When tetragonal yttrium gold silicide (YAu2Si2) in I4/mmm, no. 139 (Fuchs–Sondheimer p = 0, no grain-boundary scattering, averaged over orientations) is calculated with PBEsol + a Boltzmann size-effect model (remark: not checked against measurements; its bulk resistivity comes from a calculation that missed its lab check), the 295 K resistivity of a 5 nm-thick film is 32.5 μΩ·cm, the 295 K resistivity of a 10 nm-thick film is 24.7 μΩ·cm, the 295 K resistivity of a 20 nm-thick film is 20.6 μΩ·cm and the 295 K resistivity of a 50 nm-thick film is 18.1 μΩ·cm.

When the fourth transition state in the aqueous cleavage of the Si-O bond of Si(OH)3-OTi(OH)3 (a cluster model of a silicate of Ti) by HF with H3O⁺ (3 further explicit waters, etchant at 1 mol/L, its parts already together, associative path; at this point: Si-O breaks and H transfer) is calculated with B3LYP-D4/C-PCM, the Si(central)–O(leaving) bond length is 1.913 angstrom and the imag. freq. (abs. value) is 487 1/cm.

When the reaction [C4H10O3P]H* + HfCl4 → [C4H10O3P]HfCl3* + HCl at a full inhibitor layer of butylphosphonic acid (bound by BuPO3H2 → PC4H10O3* + ½ H2; 5.4 per nm²) on bare W(110) (1.48 nm² cell, gas at 10 Pa) is calculated with transition-state theory on r2SCAN+rVV10 (remark: not checked against measurements; from a constrained structure, not a true saddle; the final products' energy is unknown; with estimated vibrations), the log10 of the net turnover frequency in s⁻¹ at 150 °C, neglecting competing reactions is -33.0, the log10 of the net turnover frequency in s⁻¹ at 250 °C, neglecting competing reactions is -26.9 and the log10 of the net turnover frequency in s⁻¹ at 350 °C, neglecting competing reactions is -22.7.

When solid Zn(C4H11NO)(acac)2 (C4H11NO has SMILES CN(C)CCO) (molecular crystal, space group P-1, Z = 2 in the primitive cell) is calculated with r2SCAN+rVV10//rev-vdW-DF2 (remark: the same calculation in rev-vdW-DF2 missed its lab check on differences between like compounds), the sublimation energy at 0 K without ZPE is 157.3 kJ/mol and the Δ_subH at 298 K (approximated by static Δ_subE − 2RT) is 152.4 kJ/mol.

When rhombohedral La2Rh7 intermetallic in R-3m, no. 166 (cell and coordinates from the r²SCAN meta-GGA) is calculated with r2SCAN + spin-orbit coupling, the a-axis ρ₀λ figure of merit in the constant-mean-free-path approximation is 12.0 ×10⁻¹⁶ Ω m², the ρ₀λ product along c (constant mean free path approximation) is 25.9 ×10⁻¹⁶ Ω m² and the constant-mean-free-path ρλ (harmonic mean over the three principal axes) is 14.6 ×10⁻¹⁶ Ω m².

When the gas-phase reaction Hf(SMe)4 → Hf(SMe)3 + SMe is calculated with PBE0-D3(BJ) (remark: not checked against measurements), the bond strength as the dissociation enthalpy at T = 298 K is 377.7 kJ/mol and the ΔS of reaction at T = 298 K and p = 1 bar is 170 J/(mol K).

When LuRu2Si2 in I4/mmm (r2SCAN structure) is calculated with GGA-PBEsol, the average Fermi velocity is 5.65 ×10⁵ m/s.

When Cu in Fm-3m (in uniaxial strain normal to (100), lateral lattice held) is calculated with r²SCAN (remark: past the first instability in r2SCAN), the Cauchy stress at 18% tensile strain is 22.6 GPa, the Cauchy stress at 21% tensile strain is 24.2 GPa, the Cauchy stress at 21.8% tensile strain is 24.6 GPa, the Cauchy stress at 22.5% tensile strain is 24.9 GPa, the Cauchy stress at 24% tensile strain is 25.4 GPa and the Cauchy stress at 27% tensile strain is 26.3 GPa.